Simulation summary

Within rev-vdW-DF2, the C2Nb2TaV(11-20) surface in P3m1 (9.2 Å film) is found to have a work function of 3.62 eV.
CuNiRu2 in P4/mmm was studied in DFT-PBEsol, where its density of states within about 0.2 eV of the Fermi level equals 1.147 states/eV per atom, its mean Fermi velocity equals 3.281 10⁵ m/s, its shear modulus (Hill average) equals 93.76 GPa, its Young's modulus (Hill average) equals 251.2 GPa, its elastic constant C11 equals 355.7 GPa and its elastic constant C12 equals 250.0 GPa.
HfNi2Ti2Zr3 in I4mm was studied in DFT-PBEsol, where its volume equals 17.5 Å³/atom.
A (10-11)-oriented film of Pt2Sn5 (about 8 Å thick, with Ge for the outermost Sn) was studied in SG4 (remark: doubtful), where its density of states within about 0.2 eV of the Fermi level equals 0.464 states/eV per atom.
the In2MoO8Te(100) surface in Cmmm (10.1 Å film) was studied in MACE-MPA-0 (machine-learned potential), where its surface energy equals 1.02 J/m2.
Within SG4, Pd substituting for Pt (4-fold site) in AlCa2Pt3Si4 in C222 (1 in 9) is found to have a density of states within about 0.4 eV of the Fermi level of 0.352 states/eV per atom.
Au2GaLaSn in P4/nmm was studied in DFT-PBEsol, where its density of states within about 0.2 eV of the Fermi level equals 0.372 states/eV per atom.
Within HSEsol, the AgGaLa6(100) surface in I4/mmm (5.3 Å film) (remark: doubtful: it includes the strain energy of another functional's geometry) is found to have a surface energy of 0.76 J/m2.
Within DFT-PBEsol, the Ru2Y(10-10) surface in P6_3/mmc (9.0 Å film) is found to have a surface energy of 2.10 J/m2.
F substituting for O in LaIrSbO6 in P312 (1 in 18) was studied in DFT-r2SCAN (remark: doubtful: the reference from which the result counts may be unsound), where its substitution energy equals -1.04 eV.
the BCo2GeY(100) surface in I4mm (5.6 Å film) was studied in r²SCAN+rVV10, where its computed band gap equals 0.00 eV.
The neutral Fe vacancy in double perovskite Ca2FeO6Sb (40-atom cell) was studied in DFT-HSE06 (remark: not the ground state), where its computed widest gap near the Fermi level equals 1.173 eV, its computed gap between filled and empty levels equals 1.173 eV, its net spin moment of the cell equals 12 μB and its largest spin moment on one atom equals 4.182 μB.
The (100) surface of KNi2Sb2P2 in Immm (12.6 Å film) was studied in MACE-MPA-0 (machine-learned potential), where its surface energy equals 0.56 J/m2.
Li substituting for Cu in kaliochalcite (Cu2H3KO10S2) (1 in 4) was studied in DSH, where its computed gap between filled and empty levels equals 4.212 eV, its net spin moment of the cell equals 4 μB and its largest spin moment on one atom equals 1.407 μB.
In substituting for Zn in ZnGeO3 in Pnma (1 in 8) was studied in r²SCAN+D3(BJ)-ATM+SOC (remark: doubtful), where its substitution energy equals 1.47 eV.
Zn substituting for Cd (site 4 of 7) in Cd7S6Se in P1 (1 in 14) was studied in DD-RSH-CAM, where its computed widest gap near the Fermi level equals 2.498 eV and its computed gap between filled and empty levels equals 2.498 eV.
the CdO3Sr2(001) surface in Immm (10.4 Å film) was studied in DFT-HSE06, where its mean distance to the nearest neighbour equals 2.376 Å, its distance between the film's outermost nuclei equals 8.530 Å and its shortest distance between two atoms equals 2.271 Å.
Within DFT-HSE06, the TaW6(100) surface in I4/mmm (7.9 Å film) is found to have a computed band gap of 0.00 eV.
Zn substituting for In in Ba2InO6Re in Fm-3m (1 in 4) was studied in vdW-DF2, where its density of states within about 0.4 eV of the Fermi level equals 0.360 states/eV per atom, its spin polarisation near the Fermi level equals 84.78 %, its net spin moment of the cell equals 6.998 μB and its largest spin moment on one atom equals 1.294 μB.
Within DFT-r2SCAN, the (100) surface of KBa2BiO5 in Immm (8.6 Å film) is found to have a surface energy of 0.55 J/m2.
Ce6CoSn2 in P-62m was studied in DFT-PBEsol, where its computed band gap equals 0.00 eV.
Sc5TiIn6 in Immm was studied in DFT-HSE06, where its density of states within about 0.4 eV of the Fermi level equals 0.375 states/eV per atom, its spin polarisation near the Fermi level equals 29.09 % and its largest spin moment on one atom equals 1.572 μB.
Bi4Br3IPb8 in R-3m was studied in DFT-PBEsol, where its density of states within about 0.4 eV of the Fermi level equals 0.092 states/eV per atom and its energy of mixing from Pb2BiI and Pb2BiBr in the R-3m structure equals 3.624 meV/atom.
A neutral Au antisite on the In site in AgAuInPd in P4_2/mmc (32-atom cell, from the pure elements) was studied in PET-OMAD-S (machine-learned potential), where its formation energy equals 0.54 eV.